First-principles data

bare Mo(110), O atom (in C5O5W; bonded to C, and to Mo of the surface) of the adsorbed product of the step W(CO)6 → W(CO)5* + CO*, coverage 0.89 per nm² | r2SCAN on r2SCAN+rVV10 geometries (remark: the product may have lower forms) | ground-state Bader charge of O -1.14 e | final-state Bader charge of O, including the core-hole charge -0.76 e | increase in the adsorbate's Bader electron population with the core hole (an overestimate of the charge transfer) 0.87
amorphous SiO2 with a surface OH density of 4.1 nm⁻², surface O atom (bonded to H and Si, and to Si of the adsorbate; donating an H bond to O; 0.1 Å below the adsorbate-free surface's top heavy atom) beside intact adsorbed SiF2, surface coverage 0.69 nm⁻² | r2SCAN on r2SCAN+rVV10 geometries (remark: one small patch, and a learned potential made the glass; the surface is metastable, as it has a lower form; at best metastable, as a reacted form is lower) | ground-state Bader charge of O -1.55 e | final-state Bader charge of O, including the core-hole charge -0.93 e
bare GaN(10-10), O atom (in Cl2MoO2; bonded to Mo) of reacted MoO2Cl2 (split into ClMoO2 (on Ga and N) and Cl (on Ga)), coverage 1.01 per nm² | r2SCAN on r2SCAN+rVV10 geometries (remark: other products may be lower; less sure, as electrons probably drifted into a level that the hole pulls down) | final-state Bader charge of O, including the core-hole charge -0.50 e | increase in the adsorbate's Bader electron population with the core hole (an overestimate of the charge transfer) 0.45
B1 magnesia, oxygen–magnesium divacancy, charge 0, atom: O with 5 Mg at 1.98 to 2.04 Å, 2.2 Å from the defect | r²SCAN | ground-state Bader charge of O -1.64 e | change in O Bader charge relative to the perfect crystal 0.03 e